Simulation summary

We ran rev-vdW-DF2 on CH3* on Ir(211) at a CH3 precoverage of 8.2 nm⁻² (1.09 nm² surface supercell) and found that its Bader charge on the adsorbate (net) is -0.14 e, its work function shift upon adsorption is -0.02 eV and its highest harmonic vibrational frequency of the adsorbate is 3070 1/cm.
When Pt on Ta's site in ferroelectric LiTaO3 (space group R3c) (with the pure elements as reservoirs) is calculated with HSE06 (remark: a hybrid suits this metal reservoir poorly; not checked against measurements), the defect formation energy of the -1 charge state for EF at the valence band edge is 12.11 eV, the defect formation energy of the -2 charge state for EF at the valence band edge is 16.34 eV and the defect formation energy of the -3 charge state for EF at the valence band edge is 20.76 eV.
When gaseous SiF (name: fluorosilylidyne radical) is calculated with G0W0@ωB97X-D3(BJ)//ωB97X-D3(BJ) (remark: not checked against measurements), the IE of occupied level 7, numbered from the top with degenerate levels merged is 37.3 eV.
We ran B3LYP-D4/C-PCM on the first saddle point on the reaction path for Zn–Te bond rupture by HCl in water-solvated Zn(OH)(H2O)2-TeH (cluster model for ZnTe) (3 further explicit waters, etchant at 1 mol/L, its parts already together, a path on which the metal first binds the new group; at this point: Zn-Cl forms) and found that its zinc–tellurium separation along the bond to the leaving group is 2.572 angstrom, its magnitude of the imaginary wavenumber is 64 1/cm, its interatomic distance r(Zn-Cl) for the developing bond is 2.958 angstrom and its attack angle relative to the bond to the leaving group is 89 degrees.
When an O atom (bonded to 2 Ga and 1 Zn; 3.69 Å from the defect) at an O vacancy holding one H (charge -1; as H on metal; the missing O was bonded to 1 In, 1 Ga and 1 Zn; nearest metals Zn at 2.2 Å, Ga at 2.2 Å, In at 2.5 Å, Ga at 2.8 Å and Zn at 3.1 Å) in amorphous indium gallium zinc oxide with an atomic ratio of In:Ga:Zn = 1:4:1 is calculated with HSE06 on r2SCAN geometries (remark: such values missed their lab check; a learned potential made the glass; it may ionize in a larger cell; metals trap two of the electrons, and in HSE06 such forms are almost never as stable as charge +1), the ¹⁷O C_Q is 6.39 MHz.
When interstitial H in zircon-type ZrSiO4 (total magnetic moment 1 μB for q = 0 and 0 μB for q = -1, metastable configuration at q = 0) is calculated with HISS + one-dimensional multiphonon theory with HSE06 coupling (remark: one charge is never the lowest (negative U); one vibration describes it poorly; other routes probably dominate; such values missed their lab check badly, and real capture can be far faster), the hole-capture cross section of the -1 charge state at 300 K, direct multiphonon process is 2.4e-19 cm².
We ran LAK on r2SCAN geometries on an O atom (bonded to 4 In; 2.81 Å from the defect) at an O vacancy with one H 3.7 Å away (charge -1; as H on metal; the missing O was bonded to 2 In and 2 Zn; the metals nearest to the vacant site are Zn at 1.8 Å, In at 2.0 Å, Zn at 2.3 Å, In at 2.7 Å and In at 3.4 Å) in amorphous indium gallium zinc oxide with an atomic ratio of In:Ga:Zn = 5:1:6 (remark: such values missed their lab check; a learned potential made the glass; it may ionize in a larger cell; metals trap two of the electrons, and in HSE06 such forms are almost never as stable as charge +1) and found that its ¹⁷O C_Q is 4.25 MHz.
We ran HSE06 on a Sc-on-Hf substitution next to a C-on-O substitution in ordered Hf0.5Zr0.5O2 (space group Pc, monoclinic) (polar orthorhombic phase, Hf and Zr in alternate (001) planes, charge +2, spin 1/2, on the O site with 1 Hf and 2 Zr at a mean 2.11 Å, about C1 symmetry, nucleus: Zr with 7 O at 2.09 to 2.26 Å, 3.21 Å from the atom with the most spin) (remark: the sign means little, as η is near 1) and found that its ⁹¹Zr nuclear quadrupole coupling constant (NQCC) is 20.9 MHz and its EFG asymmetry parameter η is 0.90.
We ran r2SCAN on a N-on-O substitution in anatase titanium dioxide (net magnetization 0 μB (q = +5), 1 μB (q = +4)) (remark: it has rearranged away from the named sites; one charge is never the lowest (negative U); this method missed its lab check) and found that its ε(5+/4+) − Ev is 1.42 eV and its Ec − ε(5+/4+) is 1.11 eV.
When solid Pd(C11H21N2)2 (C11H21N2 has SMILES CC(=CC(C)=NC(C)C)[N-]C(C)C) (molecular solid crystallizing in P-1, primitive cell containing 2 formula units) is calculated with r2SCAN+rVV10//rev-vdW-DF2 (remark: the same calculation in rev-vdW-DF2 missed its lab check on differences between like compounds), the magnitude of the static lattice energy (vibrations neglected) is 145.3 kJ mol⁻¹ and the sublimation enthalpy at 298 K from the static energy with a −2RT correction is 140.3 kJ mol⁻¹.
We ran rev-vdW-DF2 with HSE06 band edges on a Se-on-F substitution in cubic calcium fluoride (μi = μi(pure element) for every species) (remark: not checked against measurements) and found that its E_form (EF at midgap) is 8.18 eV and its favored charge state for the Fermi level at the gap center is 0.00 e.
When a shorted capacitor of wurtzite Ga0.67Sc0.33N (0001) between Hf-ended HfN(111) electrodes (8 cation planes thick, ordered alloy with zigzag chains of the rarer cation, rock-salt HfN strained to fit the film, single domain) is calculated with PBEsol on r2SCAN+rVV10 geometries (remark: not checked against measurements; an interface reacted; sensitive to the k-mesh), the electric field in the film perpendicular to the interfaces (positive in the polarisation direction) is -1.5 MV/cm.
When cleavage through a sheet of interstitial O in the (111) plane of cobalt disilicide (CoSi2) (space group Fm-3m, cubic) (C1 fluorite type, O density 2.05 nm⁻² (1/4 planar primitive cells), cell kept neutral, split between atomic planes 1.53 Å apart, Si as the outermost layer on each side) is calculated with r2SCAN+rVV10 on r2SCAN geometries (remark: not checked against measurements), the segregation energy per O atom from the bulk to the relaxed fracture surface (negative for an embrittler) is -1.44 eV, the relative change in relaxed W_sep vs. the pure crystal is -12.3 % and the relaxed work of separation W_sep (both surfaces combined) is 3.37 J/m^2.
When the reaction O-Si(OEt)3* + N2H4 → O-Si(OEt)2(NHNH2)* + EtOH (co-reactant's ligand exchange; following O-H* + Si(OEt)4 → O-Si(OEt)3* + EtOH; the grafted Si is bonded to one O of the surface) on α-cristobalite SiO2(101) with 4.9 single silanols per nm² (1.63 nm² cell) is calculated with RPBE//r2SCAN+rVV10 (remark: not checked against measurements), the reactant adsorption energy (negative if bound) is -0.27 eV, the reaction energy from separated reactants to separated products is 0.22 eV, the energy of reaction ΔEr at the most favourable site studied (reactants and products both separated) is 0.31 eV, the relative energy of the adsorbed product state before desorption (separated reactants = 0) is 0.35 eV and the volatile by-product desorption energy is -0.13 eV.
We ran DD-RSH-CAM on Nb on Al's site in Ga3AlP4 (space group P-43m) (an ordered alloy) and found that its 300 K emission peak width (FWHM) for capture of a CBM electron by the +1 charge state is 0.22 eV.
When an F atom (bonded to Hf of the surface) of reacted SF4 (split into F3S (on O) and F (on Hf)) on HfO2(-111) (monoclinic, hydroxylated, 2.3 terminal OH nm⁻² + 2.3 bridging OH nm⁻²) (adsorbate coverage of 0.76 per nm²) is calculated with HSE06 ΔSCF on r2SCAN+rVV10 geometries (remark: its lab check passed, but had no case like this; other products may be lower), the EB(F 1s) (adsorbate-free surface E_vac = 0, calibrated to one experimental line) is 688.74 eV.
We ran PBEsol on Cr at the coincidence interface of Ru(0001) with β-Si3N4(0001) (area per solute 1.58 nm², supercell with 25:3 surface cells, rotation angle 30°, in-plane strains in Si3N4 of 2.6% and 2.6%) (remark: the same calculation in r2SCAN missed its lab check; an idealized interface, with no sites tried inside the Si3N4; the fracture surfaces are metastable) and found that its Rice-Wang change in cleavage work per impurity atom (negative when embrittling), impurity left on the Ru side of the cleaved interface is -0.26 eV.
We ran HISS on O-vacancy defect near the interface between SiO2 and Si(001) (1.3 Å into the amorphous SiO2 from interface 1, total charge 0, reaction: Si-Si + HF → Si-F + H-Si) (remark: one path at one site in one model; not checked against measurements) and found that its IS energy referenced to the separated reactants, neutral site and gas-phase HF is 0.10 eV, its relative energy of the transition state (zero: separated neutral site and HF gas molecule) is 1.72 eV and its EFS − E(site⁰) − E(HF, gas) is -1.48 eV.
When a three-coordinate Ge site (all three neighbors Si) close to the interface in SiO2-covered unstrained Si0.75Ge0.25(001) (0.5 Å into the Si0.75Ge0.25 from interface 2, total charge +1, reaction: Ge-H + H in a bond of the channel → bare Ge + H2) is calculated with r2SCAN (remark: one path at one site in one model; may include a change elsewhere in the stack; the same calculation in HSE06 missed its lab check), the ETS − EFS is 0.55 eV.
We ran HSE06 (partly with r2SCAN force constants) + T-matrix and Boltzmann transport on a Co-on-In substitution in bixbyite indium oxide (space group Ia-3, cubic) (site In (S6), q = +1, 1 unpaired electron, free-carrier scattering off, N_def = 1×10²⁰/cm³, T = 300 K, relaxation-time approximation) (remark: the same calculation in r2SCAN missed its lab check on dopants that give free carriers; the defect's scattering is probably a little low; leaves out scattering by the defect's spin or reorientation; the change in the bonds probably reaches beyond the atoms calculated) and found that its frequency up to which the spectral thermal conductivity integrates to 50% of κ_lat is 1.5 THz and its phonon MFP at 50% thermal conductivity accumulation is 120 nm.
When Zn2SnO4 (P4122) with 6.25% of the Sn atoms replaced by Ge (7.7×10²⁰ cm⁻³) (periodic neutral impurities, r2SCAN lattice of the undoped host, spin-orbit coupling neglected) is calculated with r2SCAN (remark: not checked against measurements), the number of free carriers per dopant atom in the host bands is 0.00.
We ran HISS on oxygen vacancy with incorporated nitrogen near the interface between amorphous SiO2 and the amorphous InGaZnO4 beneath it (in the amorphous InGaZnO4, 1.2 Å away from interface 2) (remark: one site in one model; shallow levels aren't counted; the defect moves or rebonds away from this site; includes a wider rearrangement of the stack; a more oxidized form may be more stable; a charge that is stable in HSE06 wasn't tried in r2SCAN) and found that its stable charge state q at EF = EV (amorphous InGaZnO4) is 5 e.
When an O atom (bonded to 3 In; 3.00 Å from the defect) at an O vacancy (charge +2; the missing O was bonded to 2 In and 1 Zn; nearest metals In at 2.3 Å, Zn at 2.4 Å, In at 2.6 Å, Zn at 2.9 Å and In at 3.1 Å) in amorphous indium gallium zinc oxide with an atomic ratio of In:Ga:Zn = 4:1:1 is calculated with HSE06 on r2SCAN geometries (remark: such values missed their lab check; a learned potential made the glass), the ¹⁷O C_Q is 6.62 MHz.
When the reaction AlF* + H* → Al* + HF* on Al-terminated D023-ZrAl3(110) is calculated with optB88-vdW//rev-vdW-DF2 (remark: this method puts whole depositions too far uphill), the ΔE_rxn (species adsorbed separately) is 1.69 eV.
We ran all-electron r2SCAN ΔSCF on r2SCAN+rVV10 geometries on an N atom (bonded to 2 C) of gaseous pyridine (isolated-molecule calculation) and found that its ΔEB(N 1s) relative to N bound to 3 H in NH3(g) is -0.93 eV.
We ran LAK on r2SCAN geometries on a Ga atom (bonded to 4 O; 3.53 Å from the defect) at an O vacancy (charge 0; the missing O was bonded to 2 In and 1 Zn; nearest metals In at 1.9 Å, Zn at 2.3 Å, Zn at 2.6 Å, In at 2.7 Å and Zn at 3.2 Å) in amorphous indium gallium zinc oxide with an atomic ratio of In:Ga:Zn = 2:1:2 (remark: such values missed their lab check; a learned potential made the glass; it may ionize in a larger cell) and found that its ⁷¹Ga quadrupolar coupling constant C_Q is 10.9 MHz.
When a Si-on-Zr substitution next to a Si-on-Zr substitution in monoclinic zirconia (space group P21/c, monoclinic) (charge -1, spin 1/2, about C1 symmetry, nucleus: O with 4 Zr at 2.14 to 2.29 Å, 3.91 Å from the atom with the most spin) is calculated with r2SCAN on HSE06 geometries (remark: this charge is never the stable one; in a test radical the isotropic part was over 25% off the all-electron value), the a_iso(¹⁷O) is -4.79 MHz and the anisotropic ¹⁷O hyperfine coupling constant b (A∥ = a + 2b) is -3.63 MHz.
We ran HSE06 on Rh on Al's site in zinc-blende AlP (space group F-43m) and found that its lowest stable charge state is -1 e.
When a Si-on-Ge substitution next to a Hf-on-Ge substitution in alpha-quartz germanium dioxide (space group P3121, trigonal) (+1 charge state, S = 1/2, symmetry close to C1) is calculated with r2SCAN on HSE06 geometries (remark: HSE06, which gave the structure, may spread the hole too far), the total net spin on germanium atoms is -0.01 electrons, the total net spin on hafnium atoms is -0.02 electrons, the total net spin on oxygen atoms is 1.04 electrons and the total net spin on silicon atoms is -0.01 electrons.
We ran r2SCAN molecular dynamics on a recoiling Al atom in aluminum arsenide (AlAs) (space group F-43m, cubic) (144-atom simulation box at 0 K, one trajectory at recoil energy 29.7 eV, 4 bonded As neighbours, knock-on along [-1 0.15 0.55] at 46° to the direction towards one of them, As atom 4.6 Å forward along the recoil axis and 1.1 Å off it) and found that its recoil atom displacement after 35.93 fs is 3.28 angstrom, its recoil atom displacement after 54.4 fs is 2.84 angstrom, its recoil atom displacement after 81.89 fs is 2.28 angstrom, its recoil atom displacement after 123.24 fs is 2.27 angstrom, its recoil atom displacement after 180.58 fs is 3.32 angstrom and its recoil atom displacement after 271.24 fs is 4.85 angstrom.
We ran HSE06 on an O interstitial near the Al2O3/GaN(0001) interface (0.0 Å into the GaN from interface 2, the N face, (000-1), of GaN against Al2O3, bonded to 3 Ga at charge +2, bonded to 3 Al at charge -2) (remark: one site in one model; includes a wider rearrangement of the stack; the defect moves or rebonds away from this site; not converged with the cell's size; its depth differs with its charge; this method missed its lab check) and found that its effective correlation energy U for defect charge q = 0 is 1.47 eV.
When Cl trapped at a vacancy of Hf in HfB2 (space group P6/mmm) is calculated with r2SCAN+rVV10 on rescaled r2SCAN geometries (remark: not checked against measurements), the log10 of the vacancy concentration per host atom required to trap 50% of the Cl at 100 °C is -105.9, the log10 of the vacancy concentration per host atom required to trap 50% of the Cl at 400 °C is -59.2 and the log10 of the vacancy concentration per host atom required to trap 50% of the Cl at 800 °C is -37.6.